Calculated properties

Formula & Symmetry & System & Method & Remark & Result \\
\hline
surface-fluorinated monoclinic HfO$_{2}$(001) bearing 7.6 bridging fluorine atoms per square nanometer & - & surface Hf atom (bonded to 5 O and 2 F, and to F of the adsorbate; 1.3 Å below the adsorbate-free surface's top heavy atom) beside reacted NF3 (split into NO (with O from the slab, with no bond to the surface) and 3 × F (on Hf)), adsorbed at a surface density of 0.95 × 10¹⁴ per cm² & r2SCAN on r2SCAN+rVV10 geometries & one of several forms of this termination; the surface is metastable, as it has a lower form; other products may be lower & Bader charge of Hf (ground state) 2.72 e; Bader charge of Hf (with the core hole, counting its charge) 2.89 e \\
HfZrO$_{4}$ & Pc & titanium-fluorine pair (Ti$_{Hf}$–F$_{O}$), polar orthorhombic phase, Hf and Zr in alternate (001) planes, charge +1, on the O site with 2 Hf at 2.04 to 2.13 Å and 1 Zr at 2.17 Å, atom: Hf with 6 O at 2.09 to 2.21 Å and 1 F at 2.11 Å, 2.1 Å from the defect & r²SCAN & - & Bader charge of Hf (ground state) 2.67 e; change in the Bader charge of Hf (from the perfect crystal) 0.01 e \\